Computed values

the gas-phase ligand exchange AlF3 + Si(CH3)3(N(CH3)2) → Al(N(CH3)2)F2 + SiF(CH3)3 by transition-state theory with Eckart tunneling on r²SCAN-D4//ωB97X-D3(BJ) (remark: not checked against measurements; overstated, as the saddle lies below the reactants; the pair may be trapped as a complex) -> log10 of the rate constant in cm³ molecule⁻¹ s⁻¹ (100 °C, high-pressure limit) -9.6, log10 of the rate constant in cm³ molecule⁻¹ s⁻¹ (200 °C, high-pressure limit) -10.2, log10 of the rate constant in cm³ molecule⁻¹ s⁻¹ (300 °C, high-pressure limit) -11.1, log10 of the rate constant in cm³ molecule⁻¹ s⁻¹ (400 °C, high-pressure limit) -11.8